With HSE06 hybrid DFT, we obtain for the (010) surface of Zr2Ta3Ge4 in P21/c (6.9 Å film) a density of states within about 0.2 eV of the Fermi level of 0.467 states/eV per atom.
Calculations on Sc12ZrIn3 in P4/mmm with HSE06 hybrid DFT yield a density of states within about 0.4 eV of the Fermi level of 1.039 states/eV per atom.
With DFT (PBEsol), we obtain for ordered Sr₀.₅Ca₀.₅Co₂B₂ in No. 22 a volume of 12 Å³ per atom.
With SevenNet-0 (machine-learned potential), we obtain for Zr_{Nb} in Ti₄NbAl₁₁ in No. 99 (1 in 4) a substitution energy of 0.1 eV.